Calculated properties

TlCrO3 [Pnma] by HSE06 -> calculated band gap 1.33 eV
β-La2WO6 by HSE06 -> calculated band gap 4.77 eV